DFT results

Within r2SCAN meta-GGA, the (10-11) Ag2Ti surface in #191 (4.5 Å thick layer) is found to have a WF of 4.17 eV. Within HSE06 hybrid DFT, the (001) In3Pd2Sr2 surface in #12 (20.9 Å thick layer) is found to have a WF of 3.62 eV.